DFT (r2SCAN) predicts that Ge migration in bulk fcc Al (remark: this method missed its lab check) has a relative energy of substitutional Ge, referenced to the most stable Ge state there of 0.00 eV and an energy of the Ge_Al–v_Al pair above the most favourable Ge configuration there of 0.58 eV.